First-principles data

Compound, Symmetry, System, Functional, Remark, Result
hafnium carbide, Fm-3m, "Sn diffusion by exchange with a vacancy, at a C lattice site with a paired C vacancy, rich limits bounded by the pure elements or by spontaneously forming vacancies, no competing compounds included", DFT (r2SCAN), this method missed its lab check; diffusion in real samples may be far faster, "Ea for diffusion, equilibrium cv, Hf-rich 3.48 eV; Ea for diffusion, equilibrium cv, C-rich 4.93 eV"
InGaZnO4, -, "recoiling O atom, layered, Ga/Zn-ordered structure, axes b < a < c, bonded to 1 Ga and 3 In, 182-atom cell at 0 K, kicked along [-0.05 1 0.05], 39° from pointing at a bonded neighbour, on a line that passes 0.5 Å from the O atom 3.3 Å ahead, one trajectory after a recoil of 15.7 eV", r2SCAN molecular dynamics, "may be off, as a trajectory didn't conserve energy well", PKA displacement at t = 2.45 fs 0.34 Å; PKA displacement at t = 4.09 fs 0.55 Å; PKA displacement at t = 5.75 fs 0.76 Å; PKA displacement at t = 8.38 fs 1.05 Å; PKA displacement at t = 12.39 fs 1.42 Å; PKA displacement at t = 19.08 fs 1.95 Å
"Ta(110) surface carrying 19.6 adsorbed chlorine atoms per nm², with no termination before adsorption", -, "reaction HCl(g) → Cl(surface) + 1/2 H2(g), lateral cell area of 0.92 nm²", r2SCAN+rVV10, "this method missed its lab check; a rebuilt layer, which a real surface needn't reach", mean differential reaction energy over the range from zero to this coverage -1.37 eV
monoclinic zirconium dioxide, -, "nearest-neighbor Ti_Zr–Si_Zr pair, most favourable atomic arrangement for each defect charge", hybrid DFT (HSE06), not checked against measurements, "ΔEf (q = 0) at a hydrostatic volume change ΔV/V0 = -1.5% -63 meV; ΔEf (q = 0) at a hydrostatic volume change ΔV/V0 = +1.5% 48 meV; formation enthalpy change of the defect in charge state 0 with -2% equibiaxial strain in the (001) plane -568 meV; formation enthalpy change of the defect in charge state 0 with +2% equibiaxial strain in the (001) plane 299 meV; change in defect formation energy at -1% strain under uniaxial stress along [100], charge state 0 -52 meV; change in defect formation energy at +1% strain under uniaxial stress along [100], charge state 0 50 meV"
perovskite (SrTiO3)_8 containing 4 Sr-site Ba and 4 Ti-site Hf, -, "single special quasi-random cell, stress-free bulk, Cc", r2SCAN+rVV10, not checked against measurements, effective coordination number of Ba 11.3; maximum displacement of barium atoms from their ideal sites 0.10 Å; mean bond distance around Ti 1.949 Å; minimum first-shell bond length R_min of Ti 1.825 Å; effective coordination number of Ti 5.3; maximum displacement of titanium atoms from their ideal sites 0.19 Å
gas-phase dissociative electron attachment e⁻ + Pt(vtms)(CO)2 → Pt(CO)2⁻ + SiMe3(vinyl), -, vtms: vinyltrimethylsilane, PBE0-D3(BJ)//ωB97X-D3(BJ), not checked against measurements, "Eth (thermochemical, 0 K) 0.34 eV"
baddeleyite-type hafnia, -, "nearest-neighbor Y_Hf–F_O pair, charge +1, spin 1/2, on the O site with 3 Hf at a mean 2.08 Å, about C1 symmetry, nucleus: Hf with 7 O at 2.06 to 2.18 Å, 2.13 Å from the atom with the most spin", PBEsol on HSE06 geometries, -, site spin magnetisation (Voronoi-cell integration) -0.013 electrons
ZB gallium arsenide, -, "F_As center, N↑ − N↓ equivalent to 1 μB at q = +1 and 0 μB at q = 0", DD-r2SCAN, one charge is never the lowest (negative U); it has rearranged away from the named sites; one vibration describes it poorly; from an extrapolated curve; such values missed their lab check, "Huang-Rhys parameter for charge state +1, from the relaxed geometry of charge state 0 70"
a-InGaZnO (In:Ga:Zn = 4:1:1), -, "12 O atoms (those within 4 Å of the defect) at an O vacancy (charge 0; the missing O was bonded to 2 In, 1 Ga and 1 Zn; nearest metals Zn at 1.7 Å, Ga at 2.0 Å, In at 2.4 Å, In at 2.6 Å and Ga at 3.2 Å)", DFT (r2SCAN), not checked against measurements; a learned potential made the glass, mean initial-state O 1s core-level shift (CLS) in binding energy vs. the same atoms without the defect 0.01 eV
zincblende zinc sulphide, F-43m, As_Zn center, DD-RSH-CAM, -, "nearest-neighbour As–S distance, charge state +3 2.19 Å; arsenic displacement from the lattice site in the +3 charge state 0.01 Å; nearest-neighbour As–S distance, charge state +2 2.30 Å; arsenic displacement from the lattice site in the +2 charge state 0.05 Å; nearest-neighbour As–S distance, charge state +1 2.36 Å; arsenic displacement from the lattice site in the +1 charge state 0.18 Å"
wurtzite gallium nitride, P6_3mc, "nearest-neighbor F_i–Sn_Ga pair, charge +1, spin 1/2, about C1 symmetry, nucleus: N with 4 Ga at 1.93 to 1.96 Å, 2.74 Å from the atom with the most spin", r2SCAN on HSE06 geometries, -, ¹⁴N NQCC 0.20 MHz; site spin magnetisation (Voronoi-cell integration) 0.087 electrons
ferroelectric o-phase (Pca21) HfO2 (001) layer between two grounded W (110) contacts, -, "8 cation planes thick, bcc W strained to fit the film, abrupt single-domain model, polarization counted from cubic fluorite, with 1/2 O added for each outermost cation at its top interface, polarized toward the top interface, at the interface that the polarization points away from", r2SCAN+rVV10, not checked against measurements, "distance between the film's outermost cation plane and the first electrode plane 2.79 Å; Δz_buckling (first electrode layer) 0.24 Å; Bader charge summed over the near half of the electrode, per interface area 3.22 e/nm²; average atoms-in-molecules (AIM) charge q(O) of the film's outermost oxygen -1.26 e; max. height of film O above the film's terminating cation layer 1.48 Å"
"attack of aqueous F⁻, accompanied by NH4⁺, that breaks the Si–Si bond of the Si cluster model SiH2F-SiH3", -, "associative mechanism, 3 additional explicit waters, preformed etchant complex at 1 mol/L", ωB97M-V/C-PCM//B3LYP-D4, "this method missed its lab check; no saddle was found, so a constrained structure stands in for it", Gibbs free energy of the first transition state (Si-F bond formation) relative to the separated reactants at 25 °C 36.2 kJ mol⁻¹
"clean, distorted cubic TaN(100) surface", -, "surface N atom (bonded to 2 Ta, and to C of the adsorbate; 0.8 Å above the adsorbate-free surface's top heavy atom) beside reacted CF2 (split into C (on N and Ta) and 2 × F (on Ta)), surface coverage 0.65 nm⁻²", RPBE ΔSCF on r2SCAN+rVV10 geometries, "its lab check passed, but had no case like this; the thin slab distorts; the surface is metastable, as it has a lower form; the slab is probably too thin, so it may be 0.4 eV off; other products may be lower", N 1s core-level binding energy relative to EF (calibrated against one experimental peak) 397.32 eV; nitrogen 1s core-electron binding energy shift (ΔCEBE) from the same level in the substrate -1.13 eV
a single In adatom on monolayer 1T-SnS2, -, -, rev-vdW-DF2, the same calculation in r2SCAN+rVV10 missed its lab check on barriers, lowest hopping diffusion barrier 0.120 eV
the gas-phase protolysis SiCl4 + CH3CH2OH → SiCl3OCH2CH3 + HCl, -, -, transition-state theory with Eckart tunneling on ωB97M-V//ωB97X-D3(BJ), "this method missed its lab check on rates; part of the path wasn't followed, so the barrier may be higher", log10(k∞/cm³ molecule⁻¹ s⁻¹) at 100 °C -23.2; log10(k∞/cm³ molecule⁻¹ s⁻¹) at 200 °C -21.4; log10(k∞/cm³ molecule⁻¹ s⁻¹) at 300 °C -20.2; log10(k∞/cm³ molecule⁻¹ s⁻¹) at 400 °C -19.3